Crystal & Space group & Method & Result \\
\hline
Na2HfSi4O11 & C2/c & r²SCAN & Hf 5d electron count per atom (filled states) 1.7; VBM-referenced center of mass of the occupied Hf 5d partial DOS -3.19 eV; Si 3p electron count per atom (filled states) 0.9; VBM-referenced center of mass of the occupied Si 3p partial DOS -4.56 eV; O 2p electron count per atom (filled states) 5.2; VBM-referenced center of mass of the occupied O 2p partial DOS -2.64 eV \\
Sr5In4Bi5 & P4nc & r²SCAN+rVV10 & In 5s electron count per atom (filled states) 1.2; band center ε_5s − E_F of occupied In states -5.44 eV; In 5p electron count per atom (filled states) 2.2; Bi 6s electron count per atom (filled states) 1.8; band center ε_6s − E_F of occupied Bi states -10.48 eV; Bi 6p electron count per atom (filled states) 4.2 \\
TaFe2Pd8 & C2/m & r²SCAN & Ta 5d electron count per atom (filled states) 3.6; band center ε_5d − E_F of occupied Ta states -3.36 eV; Fe 3d electron count per atom (filled states) 6.4; band center ε_3d − E_F of occupied Fe states -3.88 eV; Pd 4d electron count per atom (filled states) 9.3; band center ε_4d − E_F of occupied Pd states -3.24 eV \\
Zr2TiPt & P4/mmm & r²SCAN & Zr 4d electron count per atom (filled states) 3.1; band center ε_4d − E_F of occupied Zr states -2.05 eV; Ti 3d electron count per atom (filled states) 2.9; band center ε_3d − E_F of occupied Ti states -1.10 eV; Pt 5d electron count per atom (filled states) 8.9; band center ε_5d − E_F of occupied Pt states -4.06 eV \\